Task: estimate the PBEsol result for Co solute at the Σ5(210)[001] STGB in fcc Cu (1 solute atom per 0.86 nm²) (remark: only its sign in r2SCAN was checked against measurements).
Answer: Rice-Wang change in cleavage work per impurity atom (negative when embrittling), impurity at its minimum-energy site on either cleaved surface -0.19 eV

Q: What does r2SCAN give for N_i at the Σ5 (310)[001] STGB of CsCl-type NiAl (1 solute atom per 0.78 nm²) (remark: not checked against measurements; the host has moments that may be an artifact)?
A: The change in Griffith work of interfacial separation per solute atom (Rice-Wang, negative if embrittling), solute kept at the site where cleavage finds it is -0.35 eV, the change in work of separation per unit area (solute left in its as-cleaved position) is -0.07 J m-2 and the bulk-to-free-surface segregation energy of an interstitial solute in NiAl, solute left as cleaved (negative ⇒ segregation favoured) is -1.72 eV.